Simulation summary

Formula	Symmetry	Method	Result
In0.3125Ga0.6875As0.25Sb0.75/In0.25Al0.75Sb heterojunction on a (001) GaSb substrate	-	HSE06 + spin-orbit coupling	conduction-band offset (In0.25Al0.75Sb minus In0.3125Ga0.6875As0.25Sb0.75) 0.807 eV; valence-band offset (In0.3125Ga0.6875As0.25Sb0.75 minus In0.25Al0.75Sb) 0.143 eV; calculated Eg(In0.3125Ga0.6875As0.25Sb0.75) 0.313 eV; calculated Eg(In0.25Al0.75Sb) 1.26 eV
CdSe/InAs heterojunction on a (110) CdSe substrate	-	HSE06 + spin-orbit coupling	valence-band offset (CdSe minus InAs) -0.828 eV; calculated Eg(CdSe) 1.39 eV; calculated Eg(InAs) 0.244 eV
PbHg3CdZn4Sn3O16	P1	HSE06 hybrid DFT	calculated min. direct gap 1.51 eV; calculated band gap including spin-orbit coupling 1.51 eV
Li3Zn2Be8B3O16	P-4	r2SCAN meta-GGA	ΔEf -2.58 eV/atom